First-principles data

Crystal	Symmetry	Case	Functional	Remark	Result
interstitial O atom near the interface of Al2O3 with GaN(0001)	-	3.2 Å into the GaN from interface 1, the Ga face, (0001), of GaN against Al2O3, bonded to 4 Ga at charge +2, bonded to 2 Ga + 1 N at charge 0, Fermi level at the VBM of GaN, against O2 molecules	HSE06	one site in one model; includes a wider rearrangement of the stack; the defect moves or rebonds away from this site; not checked against measurements	E^f (q = +2) -0.88 eV; E^f (q = +1) 0.41 eV
aqueous cleavage of the Si-B bond of SiH2(OH)-BH3⁻ (a cluster model of boron-doped silicon) by HF2⁻ with NH4⁺	-	3 further explicit waters, etchant at 1 mol/L, its parts already together, direct path with no adduct	ωB97M-V/SMD//B3LYP-D4	this method missed its lab check	gas-phase electronic contribution to ΔG‡ at 25 °C -13.7 kJ/mol; ΔΔG‡_solv (continuum model, 25 °C) 52.1 kJ/mol; zero-point component ΔE_ZPE of the Gibbs activation energy at 25 °C 3.4 kJ/mol; finite-temperature enthalpy correction to the Gibbs free energy barrier (without ZPVE) at 25 °C -2.4 kJ/mol; -TΔS term in the Gibbs free energy barrier at 25 °C 53.7 kJ/mol
NH2 adsorbed on Ru(10-15) precovered with 8.9 NH per nm²	-	1.35 nm² cell	rev-vdW-DF2	this method missed its lab check on clean surfaces	formation energy (reference species: NH3(g), H2(g)) -0.70 eV; ΔΔE_ads vs. clean surface (positive = weaker binding) 0.58 eV
the aqueous cleavage of the Hf-O bond of Hf(OH)3-OHf(OH)3 (a cluster model of HfO2) by HF2⁻	-	6 further explicit waters, etchant at 1 mol/L, a path on which the metal first binds the new group	LC-ωPBE-D3(BJ)/SMD//B3LYP-D4	this method missed its lab check; the metal has fewer neighbors than in many solids, so may react far more easily than its film; the metal may hold too few waters; ωB97M-V's barriers on metals are below measured ones; forms with a further bridge, which can be much lower, were left out	overall free-energy barrier ΔG‡ (25 °C, largest climb from the reactants or any earlier minimum) 57.5 kJ/mol; log10 of the Eyring rate constant per bond (s⁻¹) at 25 °C and 1 M etchant 2.7
a single Mn adatom at a B step (with a triangular microfacet) of Ag(111)	-	-	r2SCAN+rVV10	this method missed its lab check on metal adatoms	energy change on adsorbing a free atom at the step's foot (negative if bound) -2.794 eV
amorphous oxide with a metal composition of In:Ga:Zn = 1:4:1	-	Ga atom (bonded to 6 O; 2.66 Å from the defect) at interstitial H (charge -1; as a hydroxyl; nearest metals Ga at 2.3 Å, Ga at 2.5 Å, Ga at 2.5 Å, Ga at 2.6 Å and Ga at 2.7 Å)	HSE06 on r2SCAN geometries	such values missed their lab check; a learned potential made the glass; it may ionize in a larger cell; metals trap two of the electrons, and in HSE06 such forms are almost never as stable as charge +1	⁷¹Ga quadrupole coupling constant (C_Q) 14.6 MHz
rutile SnO2(110) fluorinated to a coverage of 9.3 F atoms/nm²	-	reaction Sn(C2H5)4* → Sn vacancy + Sn(C2H5)4(g) at a top Sn atom (originally bonded to 5 O and 1 F), 1.29 nm² cell	RPBE//r2SCAN+rVV10	not checked against measurements; a state may be metastable; sensitive to the slab's thickness	desorption energy of the etching product -0.36 eV
anatase titania	#141	nickel on the titanium site (Ni_Ti), net spin 1 μB at charge +1 and 0 μB at charge 0	HISS	the same atoms are lower as another defect; a lower electronic state was found; such values missed their lab check	full width at half maximum of the emission band at 0 K for electron capture at charge +1 0.58 eV
IGZO	-	oxygen recoil atom, layered, Ga/Zn-ordered structure, axes b < a < c, bonded to 3 In and 1 Zn, 182-atom cell at 0 K, kicked about 3° off [010], 43° from pointing at a bonded neighbour, on a line that passes 0.2 Å from the O atom 3.3 Å ahead, one trajectory after a recoil of 14.3 eV	PBEsol on r2SCAN geometries	not checked against measurements; may depend on the k-points and the cell's size	excess energy of the relaxed damaged cell over the undamaged cell 4.94 eV
MoO2Cl2 adsorbed on the clean GaP(110) surface	-	coverage 0.80 per nm², intact	r2SCAN+rVV10	-	net atoms-in-molecules (Bader) charge on the adsorbate -0.46 e; vacuum-level change caused by the adsorbate 0.32 eV
vitreous SrTiO3	-	reaction Sr-O + H2 → Sr-H + H-O of one molecule with one Sr-O bond, at one 2.55 Å bond picked for a low transition state, with the attacked Sr bonded to 8 O, and the leaving O to 2 Ti and 2 Sr at angles of 99°, 118° and 155° to the bond	r2SCAN on r2SCAN+rVV10 geometries	the same calculation in r2SCAN+rVV10 missed its lab check on reaction energies; a learned potential made the glass; other bonds change too; the search is unsure in glasses with a metal; reducing the cations instead may be far more favourable; the attacked bond doesn't fully break	overall reaction energy from the free gas molecule and guest-free glass to the product (negative if downhill) 0.38 eV
amorphous oxide with a metal composition of In:Ga:Zn = 1:1:2	-	In atom (bonded to 4 O at 2.03 to 2.21 Å), defect-free, quenched sample 8	HSE06 on r2SCAN geometries	such values missed their lab check, which had only other elements; a learned potential made the glass	¹¹⁵In NMR quadrupolar coupling parameter C_Q -397 MHz
bare m-HfO2(-111) surface	-	S atom (bonded to 2 C, and to Hf of the surface) of intact adsorbed thiophene, coverage 0.76 per nm²	r2SCAN ΔSCF on r2SCAN+rVV10 geometries	not checked against measurements	core-level S 2p3/2 binding-energy shift (relative to S bonded to 2 C in gaseous thiophene) -0.13 eV; initial-state part of the S 2p3/2 shift (relative to S bonded to 2 C in gaseous thiophene) 1.20 eV; final-state (screening) part of the S 2p3/2 shift (relative to S bonded to 2 C in gaseous thiophene) -1.33 eV
wurtzite ZnO	P63mc	In on Zn's site next to a vacancy of O, net spin 0 μB at charge +3 and 1 μB at charge +2, in a metastable form at charge +2	HISS	one charge is never the lowest (negative U); the pair isn't bound at some charges; one vibration describes it poorly; such values missed their lab check	Huang-Rhys parameter for charge state +3, from the relaxed geometry of charge state +2 75; effective mode energy in charge state +3, one-dimensional +3/+2 configuration coordinate 20 meV; effective mode energy in charge state +2, one-dimensional +3/+2 configuration coordinate 15 meV
the reaction H2O* → OH* + H* on Mo(321) precovered with 2.7 CH2CHCH2 per nm²	-	1.11 nm² cell	rev-vdW-DF2	this method missed its lab check on clean surfaces' barriers; the layer rearranges into a higher form than its reference, and a lower one may exist	activation barrier relative to the adsorbed reactant 0.21 eV
baddeleyite (zirconium oxide)	-	silicon–germanium complex (Si_Zr–Ge_Zr), charge -1, spin 1/2, about C1 symmetry, nucleus: O with 3 Zr at 2.12 to 2.19 Å, 2.57 Å from the atom with the most spin	r2SCAN on HSE06 geometries	this charge is never the stable one	e²qQ/h for ¹⁷O -0.62 MHz; N↑ − N↓ in the atom's Voronoi cell 0.096 electrons